Simulation summary

[PBEsol+SOC] In4Ga2AlP7 (R3m), neutral In vacancy (site 4 of 4), 42-atom cell (remark: doubtful: the moment doesn't fit the electron count, so bands are partly filled on this k-mesh): total spin moment per cell = 1.16 μB, maximum local spin moment = 0.275 μB, largest orbital moment magnitude on any atom = 0.001 μB